First-principles data

gas-phase dissociative electron attachment e⁻ + WCp(CO)(NO) → W(CO)(NO)⁻ + Cp; PBE0-D3(BJ)//ωB97X-D3(BJ) (remark: not checked against measurements; a ground state's spin is unsure); 0 K thermochemical threshold energy 3.24 eV
a single Ta adatom on bare TiN(100); rev-vdW-DF2 (remark: the same calculation in r2SCAN+rVV10 missed its lab check on metal adatoms; the program warned about an electronic state); E_ad, free-atom reference (negative for exothermic adsorption) -4.366 eV
the gas-phase dissociation InF(NH2)2 → In(NH2)2 + F; r2SCAN-D4//ωB97X-D3(BJ) (remark: not checked against measurements); BDE at 0 K 4.78 eV
normal Si-Si bond close to the Si(001)/SiO2 interface in model 2, 1.9 Å into the Si from interface 1, total charge 0, reaction: Si-Si + H2O → Si-OH + H-Si; HSE06 + transition-state theory with a kT/h prefactor (remark: one path at one site in one model; not checked against measurements); log10(k_forward [s⁻¹]), ZPE included, at 125 °C -7.7; log10(k_forward [s⁻¹]), ZPE included, at 400 °C 0.9; log10 of the backward rate constant in s⁻¹, including ZPE correction, at 125 °C -14.5; log10 of the backward rate constant in s⁻¹, including ZPE correction, at 400 °C -3.1
amorphous SiO2 with 4.1 OH per nm², O atom (in a molecule with no bond to the surface; bonded to S; accepting an H bond from O; one of 2 alike) of intact adsorbed MeSO3H, coverage 0.69 per nm²; r2SCAN ΔSCF on r2SCAN+rVV10 geometries (remark: its lab check passed, but had no case like this; one small patch, and a learned potential made the glass; the surface is metastable, as it has a lower form); O 1s core ionization energy (relative to the vacuum level of the surface with no adsorbate, calibrated using one experimental peak) 537.82 eV; O 1s chemical shift referenced to the substrate's own O 1s line -0.38 eV; O 1s XPS shift due to initial-state effects, measured from the substrate's own peak -0.43 eV; O 1s final-state shift vs. the substrate line 0.05 eV
half-monolayer (2×1) phase of O in triply coordinated sites on Mo(110), intact adsorbed MeOH, adsorbate coverage of 0.89 per nm²; r2SCAN on r2SCAN+rVV10 geometries; Φ_(surface+adsorbate) 4.21 eV
Sb segregated to a substitutional site at the Σ5 (210)[001] STGB in fcc Cu, 1 Sb per 0.14 nm² of GB, tension ⊥ GB, 0 K, fixed lateral cell, 30-site bicrystal, min. lateral size 3.6 Å, GB–GB distance 12 Å; RPBE (remark: not checked against measurements; usually a few % past an instability); ideal tensile strength (maximum normal stress) 11.1 GPa
the gas-phase reaction MoO2Br2 + Si(CH3)(OSiH3)3 → MoO2(CH3)Br + SiBr(OSiH3)3, second reactant: a molecular model of a methyl; surface modeled: a low-k organosilicate; transition-state theory with Eckart tunneling on r2SCAN-D4//ωB97X-D3(BJ) (ωB97X-V for some structures) (remark: not checked against measurements; another of the model's groups binds in the highest saddle, which may lie too low); log10 k_HPL at 100 °C (k in cm³/molecule/s) -42.3; log10 k_HPL at 200 °C (k in cm³/molecule/s) -36.9; log10 k_HPL at 300 °C (k in cm³/molecule/s) -33.4; log10 k_HPL at 400 °C (k in cm³/molecule/s) -30.9
4H-SiC, substitutional chromium on the silicon site, lowest formation energy configuration for each q; r2SCAN meta-GGA (remark: not checked against measurements); lowest principal elastic dipole moment at charge +1 and E_F = E_v (positive sign: defect expands the lattice) -1.1 eV; middle eigenvalue of the elastic dipole tensor, charge state +1, E_F at the valence band maximum (positive for lattice expansion) 3.6 eV; maximum eigenvalue of the elastic dipole tensor P_ij for q = +1 and E_F = E_VBM (positive = expansive) 3.6 eV
amorphous phase of As2Se3, reaction As-Se + H2O → As-OH + H-Se of one molecule with one As-Se bond, scission of a representative 2.43 Å bond, with 3 Se around the attacked arsenic and 2 As subtending 98° at the leaving selenium; r2SCAN+rVV10 (remark: not checked against measurements; a learned potential made the glass); energy of the pre-reaction complex relative to the gas-phase molecule and the bare glass -0.30 eV
CH3NC(CH3)NCH on the (10-11) surface of ruthenium; RPBE//rev-vdW-DF2 (remark: the same calculation in rev-vdW-DF2 missed its lab check); ΔE_f (vs. CH4(g), NH3(g), H2(g)) 4.68 eV
Re-doped 2H-MoTe2 (P63/mmc) with 4.17% of Mo sites substituted (5.4×10²⁰ cm⁻³), bulk layered crystal, periodic array of neutral dopants, at the undoped r2SCAN+rVV10 lattice, site symmetry mm2, no spin-orbit coupling; r2SCAN on r2SCAN+rVV10 geometries (remark: not checked against measurements; another form is close in energy, and other methods may prefer it); conduction band velocity renormalization v/v_undoped at the nominal Fermi level for one electron per dopant (corrected for Brillouin-zone folding) 1; unfolded conduction-band spectral weight at the Fermi level expected for one electron per dopant 86 %; fraction of conduction-band weight on rhenium at the level one electron per dopant would fill to 6.7 %; projected weight of the undoped conduction band on the atom to be replaced, at the level one electron per dopant would reach 3.1 %
indium gallium oxide (amorphous, 3 In per 1 Ga), Ga atom (bonded to 4 O; 3.49 Å from the defect) at an O vacancy (charge +2; the missing O was bonded to 3 In and 1 Ga; nearest metals In at 2.4 Å, In at 2.4 Å, In at 2.7 Å, Ga at 3.0 Å and Ga at 3.5 Å); HSE06 on r2SCAN geometries (remark: such values missed their lab check; a learned potential made the glass; includes a lasting rearrangement of the glass); ⁷¹Ga C_Q 17.8 MHz
germanium-doped ZrO2 in the polar Pca2_1 phase, Ge on 3.12% of cation sites, stress-free, single Zr31GeO64 special quasirandom structure, lowest-barrier path found without constraints for polarization reversal in 32 formula units; r2SCAN meta-GGA (remark: not checked against measurements); polarization switching barrier 16.2 meV per formula unit
indium gallium oxide (amorphous, 1 In per 1 Ga), Ga atom (bonded to 6 O; 3.68 Å from the defect) at interstitial H (charge -1; as a hydroxyl; nearest metals In at 2.4 Å, In at 2.5 Å, Ga at 2.8 Å, In at 2.9 Å and In at 3.0 Å); HSE06 on r2SCAN geometries (remark: such values missed their lab check; a learned potential made the glass; it may ionize in a larger cell; metals trap two of the electrons, and in HSE06 such forms are almost never as stable as charge +1; includes a lasting rearrangement of the glass); ⁷¹Ga C_Q 13.0 MHz
the gas-phase dissociative ionization e⁻ + InMe2(CH2SiMe3) → InMe2 + CH2SiMe3⁺ (rearranged) + 2 e⁻; ωB97M-V//ωB97X-D3(BJ) (remark: not checked against measurements); 0 K thermochemical threshold energy 9.15 eV